DFT results

Within HISS, SnF₂ (No. 129) (in the unit cell of PbF₂) is found to have a theoretical band gap Eg of 4.65 eV.